Calculated properties

PET-OMat-S (machine-learned potential) gives Mn2Co4AlGe (space group P4/mmm) (remark: without LO-TO splitting) a highest zone-center phonon of 361 cm⁻¹. DFT-PBEsol predicts that Mn2AlB2 MAB phase (space group Cmmm) has a formation energy of -0.54 eV per atom. HLE17 gives orthorhombic Ga2STe2 (space group Imm2) a calculated smallest direct gap of 1.876 eV. hybrid DFT (HSE06) gives monoclinic ZnSn2O5 (space group C2/c) (lattice fixed to that of ZnGe2O5) a calculated band gap of 3.38 eV. PBEsol+D3(BJ)+U gives a nanosheet of ordered NaBr0.5I0.5 (remark: doubtful) an electron affinity of 2.10 eV. DFT (r2SCAN) gives Pb8Se5STe2 (space group F222) a formation energy of -0.62 eV per atom. DFT-PBEsol gives tetragonal Ba4Ir4Ga2SiGe (space group I4mm) a volume of 25.3 Å³ per atom. r²SCAN-L predicts that hexagonal Hf3ZrC2S2 (space group P-6m2) (P-6m2-type order, 20% pairs of dissimilar atoms) (remark: doubtful: it includes the strain energy of another functional's geometry) has a formation energy of -1.48 eV per atom. HSE06+BSE predicts that BaH4O2Br2 (space group C2/m) (on the lattice of SrH4O2Br2) has a binding energy of the lowest direct exciton of 1.320 eV, an energy of the lowest bright exciton of 4.980 eV and a refractive index at 589 nm with excitons of 1.760. When unstrained BaH4O2Br2 (monoclinic, C2/c) is measured, the refractive index is 1.7266 (anisotropic crystal). SCAN predicts that tetragonal BaLaTi2O6 (space group P4/mmm) (P = 5 GPa) has a calculated band gap of 0.00 eV. HISS gives BaSr2Li4 (space group Immm) (remark: doubtful: it relaxed to a cell whose proportions differ from the given one's by over 8%) a density of states within about 0.2 eV of the Fermi level of 0.683 states/eV per atom. DFT-PBEsol gives Li2Ta2SeO3 (space group P3m1) a hole mass (harmonic mean over directions) of 0.748 m_e.